Computed values

SrTa2O6 (No. 123) | GGA-PBEsol | K0: 212 GPa
MgZrIrIn (No. 216) | PET-MAD-S 1.6 (machine-learned potential) | K0: 128 GPa